Computed values

formula	space group	theory	theoretical E_gap [eV]
rhombohedral Ag2TlSbCl6	R-3	HSE06 hybrid DFT	3.20
MgB2S4	P21/c	HSE06 hybrid DFT	4.03